Calculations on alpha-W2YRbO8 with DFT-HSE06 yield a formation energy of -2.57 eV/atom.